- beta-Si3N4 (P63/m), P on Si's site next to P on Si's site, charge +1, spin 1/2, about C1 symmetry: hybrid DFT (HSE06) (remark: this charge is never the stable one) integrated spin density summed over all N sites 0.43 electrons, integrated spin density summed over all P sites 0.49 electrons, integrated spin density summed over all Si sites 0.08 electrons